DFT results

VMg2F6 (space group P42/mnm) by r2SCAN+U => bulk modulus 105 GPa
SrLi2SiS4 (space group I-42m) by r2SCAN+rVV10 => bulk modulus 49 GPa
K3AgS4C4N4 (space group P21/c) by r2SCAN meta-GGA => bulk modulus 14 GPa
CrYO4F (space group C2/m) by r2SCAN meta-GGA => bulk modulus 77 GPa
Ta2Ni4O9 (space group P-3c1) by r2SCAN meta-GGA => bulk modulus 195 GPa
C8N2F4 (space group P212121) by r2SCAN+rVV10 => bulk modulus 13 GPa
CrNi6In (space group P4/mmm) by r2SCAN meta-GGA => bulk modulus 182 GPa
InWO4 (space group Cmmm) by r2SCAN meta-GGA => bulk modulus 214 GPa